First-principles data

We ran derived from diffusion Monte Carlo on cohesion (with LDA's fixed nodes) and from the RPA on formation and cohesion (on r2SCAN's orbitals) on CNS$_{2}$F$_{5}$ [P$\bar{1}$] and found that its RPA underestimate of E$_{coh}$ is 0.21 eV per atom.
When chalcopyrite MgSiP$_{2}$ [I$\bar{4}$2d] is calculated with derived from diffusion Monte Carlo on cohesion (with LDA's fixed nodes) and from the RPA on formation and cohesion (on r2SCAN's orbitals), the RPA underestimate of E$_{coh}$ is 0.11 eV per atom.
We ran derived from diffusion Monte Carlo on cohesion (with LDA's fixed nodes) and from the RPA on formation and cohesion (on r2SCAN's orbitals) on C$_{6}$O$_{2}$F$_{4}$ [P2$_{1}$/c] and found that its RPA underestimate of E$_{coh}$ is 0.37 eV per atom.
We ran derived from diffusion Monte Carlo on cohesion (with LDA's fixed nodes) and from the RPA on formation and cohesion (on r2SCAN's orbitals) on Al$_{5}$Sb$_{3}$Te$_{3}$ [Pmm2] and found that its RPA underestimate of E$_{coh}$ is 0.16 eV per atom.